{"formula": "V-substituted 2H-MoSe₂ (P63/mmc, 3.12% of Mo replaced, N_V = 5.0×10²⁰ cm⁻³)", "case": "layered bulk, neutral dopants in a periodic supercell, undoped r2SCAN+rVV10 lattice parameters, without SOC", "xc": "LAK on r²SCAN+rVV10 geometries", "remark": "the same calculation in HSE06 missed its lab check", "calculated bandgap shift of the undoped host with the same number of holes and a uniform compensating background [eV]": 0.002}
{"formula": "low-density amorphous InGaZnO₄ (5.24 g/cm³)", "case": "O atom (bonded to 2 In and 2 Ga at 1.84 to 2.44 Å), pristine structure from quench run 8", "xc": "LAK on r²SCAN geometries", "remark": "such values missed their lab check; a learned potential made the glass", "C_Q (e²qQ/h) of ¹⁷O [MHz]": 3.43}
{"formula": "Mo((CH3)3CN)(N(CH3)2) adsorbed on Si-terminated Mo3Si(110)", "xc": "r²SCAN+rVV10//rev-vdW-DF2", "remark": "the same calculation in rev-vdW-DF2 missed its lab check", "formation energy (reference phases: Mo(s), CH₄(g), NH₃(g), H₂(g)) [eV]": 3.82}
{"formula": "an isolated pair of neutral F and Zn atoms", "case": "lowest electronic state found, relative to the separate atoms", "xc": "scalar-relativistic LDA", "remark": "not checked against measurements", "interatomic potential energy U(r) at r = 0.45 Å [eV]": 714.9, "interatomic potential energy U(r) at r = 0.5 Å [eV]": 514.5, "interatomic potential energy U(r) at r = 0.6 Å [eV]": 284.0, "interatomic potential energy U(r) at r = 0.7 Å [eV]": 167.0, "interatomic potential energy U(r) at r = 0.8 Å [eV]": 100.8, "interatomic potential energy U(r) at r = 0.9 Å [eV]": 59.25}
{"formula": "*MoO(OH)Cl → *MoOCl + *OH on β-Mo₂N(001) (Mo/N-terminated)", "xc": "optB88-vdW//rev-vdW-DF2", "remark": "the same calculation in rev-vdW-DF2 missed its lab check", "barrier height from the adsorbed reactant to the transition state [eV]": 0.56}
{"formula": "dichloro(tetramethylethylenediamine)cobalt adsorbed on α-cristobalite SiO2(101) with 4.9 single silanols per nm²", "case": "coverage 0.61 per nm², intact", "xc": "r²SCAN+rVV10", "O-H(surf)···Cl hydrogen bond length (shortest, H···Cl) [Å]": 2.10, "maximum change in Co–Cl bond length upon adsorption [Å]": 0.098, "maximum change in Co–N bond length upon adsorption [Å]": -0.026, "maximum change in C–N bond length upon adsorption [Å]": 0.010}
{"formula": "the gas-phase ion-pair formation e⁻ + NiCpH → NiH⁺ + Cp⁻ + e⁻", "xc": "CCSD(T)//ωB97X-D3(BJ)", "remark": "not checked against measurements", "thermochemical threshold at 0 K [eV]": 9.92}
{"formula": "Ta solute atom at the [11̄0]-axis Σ11 symmetric tilt CSL boundary on the (113) plane of fcc Ir", "case": "areal solute density 1/0.86 nm⁻²", "xc": "RPBE", "remark": "the same calculation in r2SCAN missed its lab check", "solute segregation energy to the lowest-energy site from a substitutional site in bulk Ir (negative if bound) [eV]": -0.08}
{"formula": "zinc-blende GaAs", "sg": "F-43m", "case": "Sn on As's site, charge -1, no free-carrier scattering, 1e20 defects/cm³", "xc": "HSE06 (partly with r²SCAN force constants) + T-matrix and Boltzmann transport", "remark": "the same calculation in r2SCAN missed its lab check on dopants that give free carriers; the defect's scattering is probably a little low", "lattice thermal conductivity reduction at room temperature [%]": 27, "additional thermal resistivity at room temperature [m K/kW]": 8.1}
{"formula": "the aqueous cleavage of the Si-C bond of Si(OH)3-CH3 (a cluster model of a low-k organosilicate) by HF2⁻", "case": "3 further explicit waters, etchant at 1 mol/L, associative path", "xc": "ωB97M-V/C-PCM//B3LYP-D4", "remark": "this method missed its lab check; the change with temperature is unreliable; B3LYP-D4 and ωB97M-V disagree, so the saddle may be misplaced", "base-10 logarithm of the per-bond Eyring rate in s⁻¹ at 80 °C and an etchant concentration of 1 mol L⁻¹": -11.9}
{"formula": "gas-phase reaction AlMe2(NMe2) → AlHMe2 + MeN=CH2", "xc": "transition-state theory on r²SCAN-D4//PBE0-D3(BJ)", "remark": "not checked against measurements; the saddle lies below the separated products", "decadic logarithm of k∞ in s⁻¹ at a temperature of 200 °C": -3.3, "decadic logarithm of k∞ in s⁻¹ at a temperature of 300 °C": -0.3, "decadic logarithm of k∞ in s⁻¹ at a temperature of 400 °C": 1.8}
{"formula": "isolated rhodium atom on a free-standing hexagonal BN monolayer with a divacancy", "xc": "rev-vdW-DF2 on r²SCAN+rVV10 geometries", "remark": "not checked against measurements; leaving the opening costs more", "barrier to cross the sheet from its landing position [eV]": 0.77}
{"formula": "Ga in place of one Co atom 3.0 Å below the Co/Si-terminated CoSi(100) surface", "xc": "RPBE on rescaled rev-vdW-DF2 geometries", "remark": "the same calculation in rev-vdW-DF2 missed its lab check on pure metals; metastable, as a structure with a displaced host atom lies lower", "segregation energy E_seg with respect to the same type of site at a depth of 4.3 Å (negative if this site is favoured) [eV]": -0.44}
{"formula": "ZrO₂ in the polar orthorhombic Pca2_1 structure doped with Sn at 6.25% of cation sites and containing uncompensated O vacancies at 3.12% of O sites", "case": "zero external stress, one Zr₃₀Sn₂O₆₂ SQS supercell, one domain, index 1 for the long axis and 3 for the polar axis, pointing along P relative to fluorite", "xc": "PBEsol", "remark": "not checked against measurements", "33 component of the piezoelectric strain tensor d [pm/V]": -1.5, "31 component of the piezoelectric strain tensor d [pm/V]": -3.0, "32 component of the piezoelectric strain tensor d [pm/V]": -4.4, "15 component of the piezoelectric strain tensor d [pm/V]": -4.3, "24 component of the piezoelectric strain tensor d [pm/V]": 10.0, "piezoelectric strain coefficient d33,f of a laterally clamped film, along c [pm/V]": -3.87}
{"formula": "F⁻ attack on SiF₃-H in water with cleavage of the Si–H bond", "case": "3 additional explicit water molecules, 1 M etchant, associative mechanism", "xc": "LC-ωPBE-D3(BJ)/SMD//B3LYP-D4", "remark": "this method missed its lab check; no saddle was found, so a constrained structure stands in for it", "G_rel of the 1st TS (forming Si–F bond, 25 °C, zero at separated reactants) [kJ/mol]": 32.6}
{"formula": "β-Si₃N₄(0001) with 6.0 × 10¹⁴ cm⁻² OH and 6.0 × 10¹⁴ cm⁻² NH", "case": "methoxo(methyl)bis(methylcyclopentadienyl)hafnium adsorbed, 1.50 nm² periodic slab model", "xc": "transition-state theory on optB88-vdW//r²SCAN+rVV10", "remark": "not checked against measurements; the slab has a lower form", "Arrhenius activation energy for molecular desorption (250 °C) [eV]": 1.17, "log10 k_des (k_des in s⁻¹) for desorption of the intact molecule at 150 °C": 5.7, "log10 k_des (k_des in s⁻¹) for desorption of the intact molecule at 250 °C": 8.4, "log10 k_des (k_des in s⁻¹) for desorption of the intact molecule at 350 °C": 10.2, "log10 k_des (k_des in s⁻¹) for desorption of the intact molecule at 450 °C": 11.5}